compound	space group	case	theory	remark	result
sinoite (N₂OSi₂)	-	Co(Si), charge +1, spin 3, about C1 symmetry, nucleus: N with 2 Si at 1.75 to 1.76 Å and 1 Co at 1.91 Å, 1.91 Å from the atom with the most spin	PBEsol on HSE06 geometries	not a gapped ground state in this method	isotropic part of the nitrogen-14 hyperfine tensor 8.63 MHz; dipolar hyperfine coupling T of ¹⁴N (A∥ = A_iso + 2T) 2.44 MHz; C_Q(¹⁴N) 0.84 MHz; N↑ − N↓ in the atom's Voronoi cell 0.603 electrons
cubic AsGa	-	Si(Ga)–N(As) center, charge 0, spin 1/2, about Cs symmetry, nucleus: N with 1 Si at 1.83 Å and 3 Ga at 2.14 to 2.16 Å, part of the defect, 1.83 Å from the atom with the most spin	r2SCAN on HSE06 geometries	this charge is never the stable one; probably depends on the cell's size; in a test radical the isotropic part was over 25% off the all-electron value	isotropic part of the nitrogen-14 hyperfine tensor 157 MHz; dipolar hyperfine coupling T of ¹⁴N (A∥ = A_iso + 2T) 0.40 MHz
beta-N₄Si₃	P6₃/m	Mg(Si)–B(Si) center, charge 0, spin 1/2, about C1 symmetry, nucleus: N with 1 N at 1.44 Å and 3 Si at 1.88 to 2.03 Å, 1.44 Å from the atom with the most spin	DD-PBE0 on HSE06 geometries	-	isotropic part of the nitrogen-14 hyperfine tensor -2.84 MHz; dipolar hyperfine coupling T of ¹⁴N (A∥ = A_iso + 2T) 3.35 MHz; C_Q(¹⁴N) 3.94 MHz; N↑ − N↓ in the atom's Voronoi cell 0.051 electrons
zinc-blende GaP	F-43m	Vac(Ga)–N(P) center, charge -1, spin 1, about C3v symmetry, nucleus: N with 3 Ga at 1.91 Å, part of the defect, 4.12 Å from the atom with the most spin	PBEsol on HSE06 geometries	-	isotropic part of the nitrogen-14 hyperfine tensor -0.20 MHz; dipolar hyperfine coupling T of ¹⁴N (A∥ = A_iso + 2T) -0.04 MHz; C_Q(¹⁴N) -3.07 MHz; N↑ − N↓ in the atom's Voronoi cell 0.006 electrons
wurtzite AlN	P63mc	Hf on Al's site next to a vacancy of Al, charge 0, spin 1, about Cs symmetry, nucleus: N with 3 Al at 1.87 to 1.89 Å, with the most spin, mean of 2 alike	PBEsol on HSE06 geometries	-	isotropic part of the nitrogen-14 hyperfine tensor 10.5 MHz; dipolar hyperfine coupling T of ¹⁴N (A∥ = A_iso + 2T) 16.1 MHz; C_Q(¹⁴N) 4.67 MHz; N↑ − N↓ in the atom's Voronoi cell 0.718 electrons
h-BN	P63/mmc	Mg on B's site next to O on N's site, at the measured lattice, charge +1, spin 1/2, about Cs symmetry, nucleus: N with 3 B at 1.44 to 1.45 Å, 2.43 Å from the atom with the most spin, mean of 2 alike, the higher in isotropic coupling's size of 2 such	HSE	-	isotropic part of the nitrogen-14 hyperfine tensor 5.30 MHz; dipolar hyperfine coupling T of ¹⁴N (A∥ = A_iso + 2T) 1.72 MHz; C_Q(¹⁴N) 0.18 MHz; electric field gradient asymmetry parameter 0.84; N↑ − N↓ in the atom's Voronoi cell 0.027 electrons; spin-up minus spin-down s occupation in the atom's PAW sphere 0.002 electrons
monoclinic O₂Zr	-	Si(Zr)–N(O) center, charge 0, spin 1/2, on the O site with 4 Zr at a mean 2.21 Å, about C1 symmetry, nucleus: N with 1 Si at 1.77 Å and 3 Zr at 2.42 to 2.86 Å, part of the defect and with the most spin	PBEsol on HSE06 geometries	this charge is never the stable one	isotropic part of the nitrogen-14 hyperfine tensor 20.2 MHz; dipolar hyperfine coupling T of ¹⁴N (A∥ = A_iso + 2T) 31.1 MHz; C_Q(¹⁴N) 4.19 MHz; N↑ − N↓ in the atom's Voronoi cell 0.689 electrons
wurtzite GaN	P63mc	Cd on Ga's site next to F on N's site, charge 0, spin 1/2, about C1 symmetry, nucleus: N with 3 Ga at 1.89 to 1.91 Å and 1 Cd at 2.16 Å, 3.82 Å from the atom with the most spin	DD-PBE0 on HSE06 geometries	this charge is never the stable one	isotropic part of the nitrogen-14 hyperfine tensor 12.5 MHz; dipolar hyperfine coupling T of ¹⁴N (A∥ = A_iso + 2T) 1.74 MHz; C_Q(¹⁴N) -0.81 MHz; N↑ − N↓ in the atom's Voronoi cell 0.036 electrons
ordered Hf₀.₅Zr₀.₅O₂	Pc	N(O)–Al(Hf) center, polar orthorhombic phase, Hf and Zr in alternate (001) planes, charge +1, spin 1/2, on the O site with 2 Hf and 1 Zr at a mean 2.11 Å, about C1 symmetry, nucleus: N with 1 O at 1.40 Å, 1 Al at 1.93 Å and 1 Zr at 2.36 Å, part of the defect and with the most spin	PBEsol on HSE06 geometries	-	isotropic part of the nitrogen-14 hyperfine tensor 21.6 MHz; dipolar hyperfine coupling T of ¹⁴N (A∥ = A_iso + 2T) 38.1 MHz; C_Q(¹⁴N) -6.18 MHz; N↑ − N↓ in the atom's Voronoi cell 0.747 electrons
hexagonal La₂O₃	-	Vac(La)–N(O) center, charge -3, spin 1/2, on the O site with 6 La at a mean 2.73 Å, about C1 symmetry, nucleus: N with 5 La at 2.42 to 2.77 Å, part of the defect and with the most spin	r2SCAN on HSE06 geometries	in a test radical the isotropic part was over 25% off the all-electron value	isotropic part of the nitrogen-14 hyperfine tensor 40.1 MHz; dipolar hyperfine coupling T of ¹⁴N (A∥ = A_iso + 2T) 37.2 MHz